compound; space group; system; method; remark; result
Ru2PtNi; R3m; (11-20) surface, 5.3 Å film; DFT (PBEsol); -; surface energy 2.81 J/m²
Hf1 Mo1 N6 Ti4(100) slab; C2/m, No. 12; film thickness 9.1 Å; r2SCAN meta-GGA; -; "mean distance to the nearest neighbour 2.042 Å; distance between the film's outermost nuclei 7.676 Å; shortest distance between two atoms 1.917 Å"
Au1 Hf1 In1(110) slab; I4/mmm, No. 139; film thickness 9.5 Å; HSE06 hybrid DFT; -; calculated band gap 0.00 eV
Co6 Ge5 Mn6 W1; P-62m, No. 189; middle dopant–dopant configuration; BEEF-vdW; doubtful: the cell, or its vacuum, may be too small for this result; net spin moment of the cell 27.66 μB